HSE06 predicts that an indium atom occupying an aluminum lattice site (In_Al) in B3 AlP (neutral) has a distance from In to P (the 4 nearest P) of 2.51 Å and a stretching force constant between In and P (the 4 nearest P) of 6.7 eV/Å².